Computed values

Q: What does optB88-vdW//rev-vdW-DF2 give for NH3 adsorbed on Ru(0001) precovered with 1.9 acac per nm² (1.59 nm² cell, acac: acetylacetonate) (remark: the same calculation in rev-vdW-DF2 missed its lab check on clean surfaces; the clean surface's cell may differ in width)?
A: The E_ads − E_ads(clean surface), positive if weaker is -0.44 eV.

Task: estimate the ωB97M-V//r²SCAN+rVV10 result for the reaction Al* + 3 F* + 2 Hhfac(g) → Al vacancy + AlF(hfac)2(g) + 2 HF(g) at a top Al atom (originally bonded to 3 F and 3 O) on fluorine-passivated α-Al₂O₃(0001) with 10.2 fluorine atoms per nm² (for a reconstructed variant of the surface, lateral cell area 1.37 nm²) (remark: r2SCAN+rVV10 missed its lab check on which materials etch; the starting site has a lower form; the surface has many rebuilt forms, and lower ones may exist).
Answer: overall reaction energy per atom removed 3.50 eV

Q: What does HSE06 on r²SCAN geometries give for a Ga atom (bonded to 4 O at 1.80 to 1.85 Å) in In-Ga-O in the amorphous phase (In:Ga at. ratio 1:1) (pristine structure from quench run 4) (remark: such values missed their lab check; a learned potential made the glass)?
A: The ⁷¹Ga C_Q is -13.4 MHz.

Task: estimate the RPBE//rev-vdW-DF2 result for the (100) facet of RuAl, Al-terminated, with adsorbed Al atoms (periodic surface cell of 1.07 square nanometres) (remark: not checked against measurements).
Answer: average formation energy per adsorbate at a coverage of 0.9 nm⁻², relative to bulk Al 0.73 eV and average formation energy per adsorbate at a coverage of 13.0 nm⁻², relative to bulk Al 0.05 eV

Task: estimate the HSE06-D3(BJ)//r²SCAN+rVV10 with a ωB97M-V cluster correction result for the etch step Cl2(g) → Cl (held as an anion, near the surface but with no covalent bond to it) + Cl (on the site's own Ge and its neighbour Ge), with the surface's Ge-Ge parted (the first reaction of Cl2 near the Ge-Ge back bond of (*Ge)2(*GeCl)GeCl) on Ge(100)-(2×1), with one Cl on each dimer atom (1.28 nm² cell) (remark: not checked against measurements).
Answer: adsorption energy before reaction (negative if bound) -0.17 eV and reaction energy ΔEr from the isolated reactants to the product 0.38 eV

Q: What does ωB97M-V/C-PCM//B3LYP-D4 give for the Si-C bond-breaking step in wet etching of low-k SiCOH (modeled by the Si(OH)F₂-CH₃ cluster) by HF in water (3 additional explicit H₂O, etchant at 1 mol L⁻¹, associative reaction path) (remark: this method missed its lab check)?
A: The relative Gibbs energy of the pre-reactive complex (25 °C, separated reactants as zero) is 27.6 kJ mol⁻¹, the Gibbs energy change at 25 °C on going from the separated reactants to transition state 1 (Si-F formation accompanied by 2 H transfers) is 60.5 kJ mol⁻¹, the Gibbs free energy change for forming the intermediate adduct from the separated reactants at 25 °C is 27.0 kJ mol⁻¹, the Gibbs free energy of TS2 (Si–C bond cleavage with 2 H transfers) relative to the separated reactants at 25 °C is 154.7 kJ mol⁻¹ and the Gibbs energy ΔG of the post-reactive complex relative to the reactants at infinite separation (25 °C) is -47.7 kJ mol⁻¹.

Q: What does CCSD(T)//ωB97X-D3(BJ) give for electron ionization of gaseous MnH(CO)₃ with neutral loss of MnH(CO)₂ to leave CO⁺ and 2 free electrons (remark: not checked against measurements; some of this molecule's thresholds have a large triples correction; a ground state's spin is unsure; spin-contaminated)?
A: The reaction threshold energy from thermochemistry at 0 K is 15.05 eV.

Task: estimate the r²SCAN on r²SCAN+rVV10 geometries result for a surface Ir atom (bonded to 9 Ir, and to Cl of the adsorbate; level with the adsorbate-free surface's top heavy atom; one of 4 alike) beside reacted Si2Cl6 (split into Cl2Si (on Ir), Cl3Si (on Ir) and Cl (on Ir)) on bare Ir(111) surface (surface concentration Γ = 0.98 nm⁻²) (remark: other products may be lower).
Answer: ground-state Bader charge of Ir 0.06 e, Bader charge on core-ionised Ir, counting the hole's positive charge -0.10 e and range (max − min) of Ir 4f7/2 shifts over like atoms in the initial-state approximation 0.14 eV

Task: estimate the optB88-vdW//rev-vdW-DF2 result for MoAl12 (space group Im-3) (remark: not checked against measurements).
Answer: harmonic formation free energy at 200 °C -0.128 eV per atom, harmonic formation free energy at 300 °C -0.125 eV per atom and harmonic formation free energy at 400 °C -0.123 eV per atom

Task: estimate the scalar-relativistic PBE0 result for a pair of neutral C and Sr atoms in vacuum (zero of energy at infinitely separated atoms, lowest electronic state obtained) (remark: not checked against measurements).
Answer: interaction energy at a separation of 1.5 Å 2.902 eV, interaction energy at a separation of 1.6 Å 1.407 eV, interaction energy at a separation of 1.8 Å -0.284 eV and interaction energy at a separation of 2 Å -1.478 eV

Q: What does r²SCAN on r²SCAN+rVV10 geometries give for a surface Si atom (bonded to H and 3 N; 2.2 Å below the adsorbate-free surface's top heavy atom) beside reacted SiHMe3 (split into C3H9Si (on N) and H (on Si)) on amorphous Si3N4 with 4.3 NH2 and 4.3 NH per nm² (coverage 0.86 per nm²) (remark: one small patch, and a learned potential made the glass; the surface is metastable, as it has a lower form; other products may be lower)?
A: The ground-state Bader charge of Si is 2.98 e and the Bader charge on core-ionised Si, counting the hole's positive charge is 2.76 e.

Q: What does rev-vdW-DF2 give for CHCC on Si-terminated tetragonal MoSi₂(112) (remark: this method missed its lab check)?
A: The formation energy w.r.t. CH₄(g) + H₂(g) is 4.01 eV.

Q: What does LAK on r²SCAN geometries give for an O atom (bonded to 2 In and 2 Zn; 2.93 Å from the defect) at an O vacancy (charge 0; the missing O was bonded to 4 In; nearest metals In at 1.7 Å, In at 2.1 Å, In at 2.2 Å, In at 2.4 Å and Ga at 3.4 Å) in amorphous multicomponent oxide with In, Ga and Zn cations in a mole ratio of 3:1:2 (remark: such values missed their lab check; a learned potential made the glass; includes a lasting rearrangement of the glass)?
A: The electric quadrupole coupling constant C_Q of the O-17 nucleus is -2.16 MHz.

Task: estimate the DFT-r2SCAN result for a missing oxygen atom adjacent to a hydrogen interstitial in m-zirconia (charge 0, at a 3-fold site of O, C1 symmetry, local vibrational mode: the highest of 2) (remark: the H fills the vacancy).
Answer: fractional contribution of the defect's hydrogen atom to the kinetic energy of the mode 0.99

Task: estimate the LAK on r²SCAN geometries result for an O atom (bonded to 2 Ga and 1 Zn; 3.13 Å from the defect) at an O vacancy (charge 0; the missing O was bonded to 2 Ga and 1 Zn; nearest metals Ga at 1.6 Å, Ga at 1.6 Å, Zn at 2.4 Å, Zn at 3.2 Å and Zn at 3.6 Å) in amorphous multicomponent oxide with In, Ga and Zn cations in a mole ratio of 1:1:2 (remark: such values missed their lab check; a learned potential made the glass).
Answer: electric quadrupole coupling constant C_Q of the O-17 nucleus 5.39 MHz

Q: What does LAK on r²SCAN geometries give for an O atom (bonded to 1 In and 2 Ga; to 1 In, 1 Ga and 1 Zn without the defect; 1.76 Å from the defect) at an O vacancy (charge 0; the missing O was bonded to 2 In, 1 Ga and 1 Zn; nearest metals Ga at 2.0 Å, Zn at 2.5 Å, In at 2.6 Å, In at 2.9 Å and Zn at 3.3 Å) in low-density amorphous InGaZnO₄ (4.75 g/cm³) (remark: such values missed their lab check; a learned potential made the glass; the sign means little, as η is near 1)?
A: The electric quadrupole coupling constant C_Q of the O-17 nucleus is 5.21 MHz.

Q: What does DFT-r2SCAN give for a Zn atom (neighbours O at 1.99, 2.02, 2.07, 2.10 and 2.21 Å; nearest metal Ga at 2.88 Å; 4.77 Å from the defect) at an O vacancy (charge +1; the missing O was bonded to 1 In, 1 Ga and 1 Zn; nearest metals Ga at 1.9 Å, Zn at 2.0 Å, In at 2.9 Å, Ga at 3.1 Å and Ga at 3.2 Å) in amorphous multicomponent oxide with In, Ga and Zn cations in a mole ratio of 1:2:1 (remark: a learned potential made the glass; this form is never the stable one in HSE06)?
A: The s-projected atomic spin population (PAW sphere) is 0.001 electrons, the p-orbital spin population in the atom's PAW sphere is 0.002 electrons and the d component of the site-projected spin magnetisation (PAW sphere) is 0.002 electrons.

Q: What does DFT-PBEsol give for Y-substituted BaTiO₃ perovskite (2 Y replacing Ba, 1 Ba vacancy, 8-f.u. cell) (most stable configuration found, fully relaxed, P4mm symmetry, pseudocubic a ≤ b ≤ c) (remark: not checked against measurements; functionals give different forms of the perovskite cell; the cell is polar, so this may be a frozen ferroelectric's response; includes local shifts around the defects)?
A: The P_ion (formal charges) is 54.8 μC/cm².

Q: What does HSE06-D3(BJ)//r²SCAN+rVV10 give for the reaction O-H* + Ru(EtCp)(NC4H4) → O-Ru(EtCp)* + pyrrole (Ru(EtCp)(NC4H4) = (ethylcyclopentadienyl)(pyrrolyl)ruthenium) at a full inhibitor layer of acetic acid (bound by AcOH + OH* → C2H3O2* + H2O; 3.4 per nm²) on amorphous SiO₂ with 4.1 OH per 100 Å² of surface (1.45 nm² periodic slab model) (remark: not checked against measurements; one patch of a glass that a learned potential made; the separated products may be too high; the slab has a lower form)?
A: The reaction energy including product desorption, relative to the separated reactants is 1.04 eV.

Q: What does r²SCAN molecular dynamics give for one impact of a neutral 50 eV Ar atom on Si(100)-(2×1), with one Br on each dimer atom (incident at 75° from the normal, on a line that passes 1.68 Å from Br 2.1 Å above the top and 0.29 Å from Br 2.1 Å above the top, slab at 0 K, depths below the host's highest atom, negative above it) (remark: one trajectory, not a mean)?
A: The slab KE at t = 124.9 fs is 1.45 eV and the slab KE at t = 167.4 fs is 1.02 eV.

Q: What does HSE06 + Boltzmann transport with a constant mean free path give for Bi₅Cu₄S₁₀ (space group C2/m) (r2SCAN-optimized geometry with lattice parameters b < c < a) (remark: the same calculation in r2SCAN missed its lab check; a component's sign depends on the scattering that is assumed; so anisotropic that a polycrystal's value can lie far from the mean)?
A: The ordinary Hall effect (OHE) coefficient averaged over orientations at 295 K (weak field, negative for electrons) is 24.7 ×10⁻¹⁰ m³/C.

Task: estimate the scalar-relativistic MP2 result for an isolated pair of neutral Ga and Re atoms (lowest electronic state found, relative to the separate atoms) (remark: not checked against measurements; lacks spin-orbit coupling, which matters here; less sure, as one determinant describes the pair poorly).
Answer: interaction energy at a separation of 1.4 Å 29.44 eV

Q: What does RPBE//rev-vdW-DF2 give for an adlayer of atomic O on Al-terminated Al3Ti(110) (1.4 nm² cell) (remark: not checked against measurements; the surface itself rearranges; lies above a mixture of thinner and denser layers in rev-vdW-DF2; may be far too high, as forms that rebuild the surface were set aside)?
A: The integral formation energy per adsorbate at 12.9 nm⁻², referred to gaseous O₂ is -3.82 eV, the integral formation energy per adsorbate at 15.0 nm⁻², referred to gaseous O₂ is -3.83 eV and the integral formation energy per adsorbate at 17.1 nm⁻², referred to gaseous O₂ is -3.83 eV.

Task: estimate the RPBE//r²SCAN+rVV10 result for the reaction Ga(SCH3)* + 2 F* → Ga vacancy + GaF2(SCH3)(g) at a top Ga atom (originally bonded to 3 F and 2 O) on fluorinated β-Ga₂O₃(010) with 11.6×10¹⁴ F/cm² (in-plane supercell area: 1.37 nm2) (remark: not checked against measurements; the surface is metastable, as it has a lower form).
Answer: energy cost of releasing the etch product from the surface into the gas phase 2.48 eV

Q: What does LAK ΔSCF on r²SCAN geometries give for an In atom (neighbours O at 2.08, 2.13, 2.17 and 2.24 Å; H at 1.89 Å; nearest metal In at 3.17 Å; 1.88 Å from the defect) at an O vacancy holding one H (charge +1; as H on metal; the missing O was bonded to 3 In; nearest metals In at 1.9 Å, In at 2.0 Å, In at 2.9 Å, In at 3.6 Å and In at 3.7 Å) in a-In₂O₃ (remark: not checked against measurements; a learned potential made the glass; without the cell's charged background, about 0.2 eV higher per unit of positive charge)?
A: The ΔBE(In 3d) relative to the In mean in the defect-free film is 0.54 eV.

Task: estimate the r²SCAN on r²SCAN+rVV10 geometries result for N impurity replacing O at the 180° DW on (010) in the polar o-phase (Pca2_1) of Hf₀.₅Zr₀.₅O₂ (no sign change of the tetragonal order parameter at the wall, polar sheets in register, layer-by-layer cation order along c, charge -1 defect at (x, y, z) = (0.25, 0.25, 0.25) of the nonpolar parent cell, 4-fold O site, one every 53 Å² of wall, O remains in its metal tetrahedron during wall migration) (remark: not checked against measurements; uncorrected for its images' field, which can attract the wall).
Answer: energy barrier for the domain wall to step through the defect in the easier direction 0.117 eV, activation energy for the domain wall to step through the defect (harder direction) 0.330 eV, overall DW propagation barrier across the defect site (easier direction) 0.358 eV and maximum cumulative energy rise as the domain wall passes the defect, harder direction 0.367 eV

Task: estimate the DFT-r2SCAN result for a zinc interstitial in sinoite (disilicon dinitride oxide) (remark: the spin is unsure; a lower state may be missing).
Answer: unpaired-electron count n_unp at a net charge of +2 0.0, unpaired-electron count n_unp at a net charge of +1 1, unpaired-electron count n_unp at a net charge of 0 0.0, unpaired-electron count n_unp at a net charge of -2 0.0 and μ_Zn in the PAW sphere at defect charge state q = +1 0.41 Bohr magnetons

Q: What does DFT-r2SCAN give for O_i in a-In-Ga-Zn-O (In:Ga:Zn = 5:1:6) (at a site where it rests at charge 0 as a peroxide ion, with O bonded to In at 2.17 Å, Zn at 2.21 Å, In at 2.55 Å, and O bonded to In at 2.13 Å, In at 2.38 Å, In at 2.41 Å) (remark: a learned potential made the glass; not checked against measurements, and a related check on crystals missed; one site in one model; in a larger cell the conduction band may take its electrons)?
A: The charge-state transition level (0/2-) referenced to the VBM is 0.58 eV.

Task: estimate the ωB97M-V without VV10//ωB97X-D3(BJ) result for gaseous InCl3 (name: indium trichloride).
Answer: total dipole moment 0.01 D

Q: What does LDA on r²SCAN+rVV10 geometries give for a short-circuited thin-film capacitor of (001)-oriented P4mm BaTiO₃ contacted by the SrO planes of two SrRuO₃(001) electrodes (17 cation planes thick, ending in TiO2, cubic perovskite SrRuO3 strained to fit the film, abrupt single-domain model, with Zr in place of all the outermost cations at its top interface, at the bottom electrode) (remark: the same calculation in r2SCAN+rVV10 missed its lab check; a band edge is near the Fermi level in r2SCAN+rVV10, so carriers may spill into the film; includes any change in the interface's bonding)?
A: The electron barrier with polarization pointing away from the electrode minus that with it pointing toward the electrode is 0.83 eV.

Task: estimate the PBEsol ΔSCF on HSE06 geometries result for an N atom (bonded to 3 Ga at 1.91 to 2.00 Å and 1 Al at 1.92 Å; 2.4 Å from the defect's centre; 0.7 Å into the GaN from the interface at the N face (000-1) of GaN) at interstitial H (charge -1; 2.2 Å into the GaN from the interface at the N face (000-1) of GaN) in a stack of Al2O3 on GaN(0001) (remark: atoms' shifts narrowly missed their lab check; one small model of the interface; the glass has partly ordered).
Answer: N 1s core-level shift relative to the same atom in the defect-free structure -0.80 eV, N 1s chemical shift due to initial-state effects, relative to the same atom in the defect-free system -0.78 eV and final-state term of ΔEB(N 1s) relative to the same atom in the defect-free model -0.02 eV

Q: What does RPBE//rev-vdW-DF2 give for I atom transfer from adsorbed SiBr₂I to the Si-terminated NbSi₂(10-12) surface, leaving SiBr₂*?
A: The activation energy (Ea) relative to the adsorbed reactant state is 0.09 eV.